Computed values

formula & method & remark & harmonic phonon specific heat at 500 K [kJ/(kg K)] & harmonic phonon specific heat at 600 K [kJ/(kg K)] \\
\hline
Ca$_{0.7}$Zr$_{0.2}$La$_{0.1}$ amorphous alloy & r²SCAN & a learned potential made the glass; the alloy has partly unmixed; some cells are partly ordered & 0.410 & 0.411 \\